Simulation summary

| Crystal | Symmetry | Case | Theory | Remark | Result |
|---|---|---|---|---|---|
| InGaZnO4 (amorphous, low density, 5.53 g/cm³) | - | O atom (bonded to 1 In and 3 Zn; 3.35 Å from the defect) at an O vacancy holding two H (charge +2; as one H on metal and a hydroxyl; the missing O was bonded to 2 In and 1 Zn; nearest metals In at 2.1 Å, In at 2.1 Å, Zn at 2.6 Å, Zn at 3.6 Å and Zn at 3.6 Å) | HSE06 on r²SCAN geometries | such values missed their lab check; a learned potential made the glass; the sign means little, as η is near 1 | C_Q(¹⁷O) 2.90 MHz |
| a-Al2O3 with a surface OH coverage of 7.2 per nm² | - | MoCl5 adsorbed on a full inhibitor layer of dichlorodimethylsilane (bound by SiMe2Cl2 + H* → SiC2H6Cl* + HCl; 3.6 per nm²), lateral cell area: 1.11 nm² | optB88-vdW//r²SCAN+rVV10 | not checked against measurements; one patch of a glass that a learned potential made; the slab has a lower form | molecular adsorption energy (negative if bound) -0.67 eV |
| a-HfO2 with 6.7 F/nm² | - | reaction Hf* + 4 F* + 3 SiH4(g) → Hf vacancy + HfH3F(g) + 3 SiH3F(g) at a top Hf atom (originally bonded to 5 F and 1 O), lateral cell area of 1.19 nm² | rev-vdW-DF2//r²SCAN+rVV10 | r2SCAN+rVV10 missed its lab check on which materials etch; one patch of a glass that a learned potential made; the surface is metastable, as it has a lower form | ΔE_rxn per atom removed (overall reaction) 6.93 eV |
| reaction MoO2(acac)* → MoO(acac)* + O* on Mo(321) | - | acac: acetylacetonate | r²SCAN+rVV10//rev-vdW-DF2 | this method puts whole depositions too far uphill | Δ_rE for separately adsorbed species -0.92 eV |
| tantalum (110) surface with a quarter of its top-layer atoms replaced by antimony | - | - | r²SCAN+rVV10 | the added element's arrangement is assumed | vacuum work function 4.25 eV |
| Si-Si bond oxidation in an aqueous medium with HO2⁻ as the oxidant (silicon represented by a Si(SiH3)3-SiH3 cluster) | - | 3 more waters included explicitly, 1 mol dm⁻³ etchant, oxidation proceeds stepwise | PBE0-D3(BJ)/SMD//B3LYP-D4 | this method missed its lab check; the change with temperature is unreliable | log10(k_Eyring/s⁻¹) per bond at 80 °C with 1 mol/L etchant 4.4 |
| monoclinic ZrO2 | P2_1/c, #14 | Fe_Zr defect, charge 0, spin 2, about C1 symmetry, nucleus: Fe with 6 O at 1.82 to 2.31 Å, part of the defect and with the most spin | HSE06 | transition-metal guests' couplings missed their lab check; the ground state is unsure; the orbital term is left out, and may be large | ⁵⁷Fe Fermi contact coupling -15.4 MHz; anisotropic ⁵⁷Fe hyperfine coupling constant b (A∥ = a + 2b) 2.91 MHz |
| diamond cubic Si | Fd-3m | S on Si's site next to interstitial Cl, charge 0, spin 1/2, about Cs symmetry, nucleus: S with 2 Si at 2.18 Å, part of the defect, 3.28 Å from the atom with the most spin | r²SCAN on HSE06 geometries | the sign means little, as η is near 1 | ³³S quadrupolar coupling constant C_Q -20.9 MHz |